DFT results

[r2SCAN on r2SCAN+rVV10 geometries] α-cristobalite SiO₂(101) surface with 4.9 single silanol groups per nm², C atom (in C6H16MoN3; bonded to 3 H and C; one of 3 alike) of the adsorbed product of the step O-Mo(NtBu)2(NMe2)* → O-Mo(NtBu)(NMe2)(NH)* + Me2C=CH2 (earlier: Mo(NtBu)2(NMe2)2 binds at O-H and loses NMe2 as HNMe2), coverage 0.61 per nm² (remark: the product may have lower forms): Bader charge on C in the ground state = -0.01 e, q_Bader(C) with the core hole (hole charge included) = -1.08 e, number of electrons gained by the adsorbate on core-hole formation from Bader analysis, which overestimates the charge transfer = 0.09, spread of initial-state C 1s binding-energy shifts over like sites (maximum minus minimum) = 0.24 eV
[r2SCAN on r2SCAN+rVV10 geometries] Mo(110) with half a monolayer of O adsorbed at three-fold hollows in a (2×1) pattern, C atom (in CH3; bonded to 3 H, and to 3 Mo of the surface) of reacted AlMe2(OiPr) (split into C4H10AlO (on Mo and O) and CH3 (on Mo)), coverage 0.89 per nm² (remark: other products may be lower): Bader charge on C in the ground state = -0.53 e, q_Bader(C) with the core hole (hole charge included) = -1.24 e, number of electrons gained by the adsorbate on core-hole formation from Bader analysis, which overestimates the charge transfer = 0.57
[r2SCAN on r2SCAN+rVV10 geometries] clean (0001)-oriented α-Al₂O₃ surface, C atom (bonded to 3 H and Al, and to Al of the surface; one of 3 alike) of intact adsorbed AlMe3, coverage 0.73 per nm² (remark: at best metastable, as a reacted form is lower): Bader charge on C in the ground state = -0.84 e, q_Bader(C) with the core hole (hole charge included) = -1.41 e, number of electrons gained by the adsorbate on core-hole formation from Bader analysis, which overestimates the charge transfer = 0.16
[r2SCAN on r2SCAN+rVV10 geometries] bare CoSi2(111), ending in a Si-Co-Si trilayer, C atom (bonded to 2 H, and to Si and Co of the surface) of intact adsorbed CH2, coverage 0.91 per nm²: Bader charge on C in the ground state = -0.91 e, q_Bader(C) with the core hole (hole charge included) = -1.46 e, number of electrons gained by the adsorbate on core-hole formation from Bader analysis, which overestimates the charge transfer = 0.77
[r2SCAN on r2SCAN+rVV10 geometries] O-covered Ir(111) (0.25 ML, fcc sites, 2×2), C atom (bonded to H, C and N, and to Ir of the surface) of intact adsorbed pyrrole, coverage 0.98 per nm² (remark: a bond of the surface opens): Bader charge on C in the ground state = 0.17 e, q_Bader(C) with the core hole (hole charge included) = -0.82 e, number of electrons gained by the adsorbate on core-hole formation from Bader analysis, which overestimates the charge transfer = 0.86
[r2SCAN on r2SCAN+rVV10 geometries] Si(100)-(2×1), with one OH and one H on each dimer, and every OH on the same side of the row, C atom (in a molecule with no bond to the surface; bonded to H and 2 O) of intact adsorbed HCOOH, coverage 0.85 per nm² (remark: at best metastable, as a reacted form is lower): Bader charge on C in the ground state = 1.69 e
[r2SCAN on r2SCAN+rVV10 geometries] monoclinic HfO₂(-111) hydroxylated to 2.3 bridged and 2.3 terminal OH groups/nm², C atom (bonded to H, O and C) of intact adsorbed benzaldehyde, coverage 0.76 per nm² (remark: less sure, as electrons probably drifted into a level that the hole pulls down): q_Bader(C) with the core hole (hole charge included) = -0.14 e, number of electrons gained by the adsorbate on core-hole formation from Bader analysis, which overestimates the charge transfer = 0.26
[r2SCAN on r2SCAN+rVV10 geometries] bare Ru(0001), C atom (bonded to 3 H and C; one of 2 alike) of intact adsorbed acetone, coverage 0.99 per nm²: Bader charge on C in the ground state = 0.03 e, q_Bader(C) with the core hole (hole charge included) = -1.12 e, number of electrons gained by the adsorbate on core-hole formation from Bader analysis, which overestimates the charge transfer = 0.54